We ran r2SCAN on CaYPdCu (Amm2) and found that its states at the Fermi level per eV per atom of its element (Ca 3d) is 0.46, its states at the Fermi level per eV per atom of its element (Y 4d) is 1.04, its states at the Fermi level per eV per atom of its element (Pd 4d) is 0.11 and its states at the Fermi level per eV per atom of its element (Cu 3d) is 0.062.
We ran r2SCAN on Zr₂TiNi₂Pd₂As₄ (Pm, monoclinic) and found that its states at the Fermi level per eV per atom of its element (Zr 4d) is 0.16, its states at the Fermi level per eV per atom of its element (Ti 3d) is 0.28, its states at the Fermi level per eV per atom of its element (Ni 3d) is 0.15, its states at the Fermi level per eV per atom of its element (Pd 4d) is 0.061, its states at the Fermi level per eV per atom of its element (As 4s) is 0.003 and its states at the Fermi level per eV per atom of its element (As 4p) is 0.062.
We ran r2SCAN on eta-Mn₃N₂ and found that its states at the Fermi level per eV per atom of its element (Mn 3d) is 0.33 and its states at the Fermi level per eV per atom of its element (N 2p) is 0.11.
When SrRu2Sn2B (P4/mmm) is calculated with r2SCAN, the states at the Fermi level per eV per atom of its element (Sr 4d) is 0.45, the states at the Fermi level per eV per atom of its element (Ru 4d) is 0.39, the states at the Fermi level per eV per atom of its element (Sn 5s) is 0.030, the states at the Fermi level per eV per atom of its element (Sn 5p) is 0.25 and the states at the Fermi level per eV per atom of its element (B 2p) is 0.042.
When LaRh₃Ge₂ (Imma, orthorhombic) is calculated with r2SCAN, the states at the Fermi level per eV per atom of its element (La 5d) is 0.22, the states at the Fermi level per eV per atom of its element (La 4f) is 0.021, the states at the Fermi level per eV per atom of its element (Rh 4d) is 0.12, the states at the Fermi level per eV per atom of its element (Ge 4s) is 0.014 and the states at the Fermi level per eV per atom of its element (Ge 4p) is 0.099.
We ran r2SCAN on Ti₃Ta₂Co₂ (C2/m, monoclinic) and found that its states at the Fermi level per eV per atom of its element (Ti 3d) is 0.56, its states at the Fermi level per eV per atom of its element (Ta 5d) is 0.55 and its states at the Fermi level per eV per atom of its element (Co 3d) is 0.35.
When ordered YGa₀.₅Al₁.₅ (Pmm2, orthorhombic) is calculated with r2SCAN, the states at the Fermi level per eV per atom of its element (Y 4d) is 0.64, the states at the Fermi level per eV per atom of its element (Ga 4s) is 0.020, the states at the Fermi level per eV per atom of its element (Ga 4p) is 0.21 and the states at the Fermi level per eV per atom of its element (Al 3p) is 0.20.
When Rh4PdPt8 (C2/m) is calculated with r2SCAN, the states at the Fermi level per eV per atom of its element (Rh 4d) is 1.56, the states at the Fermi level per eV per atom of its element (Pd 4d) is 0.93 and the states at the Fermi level per eV per atom of its element (Pt 5d) is 1.12.